Computed values

r2SCAN+D3(BJ) predicts that ZrSnS2Se2 [P3m1] (+1.2% biaxial strain in the (0001) plane) has an ε⊥ (normal to the (0001) plane) of -0.733 %.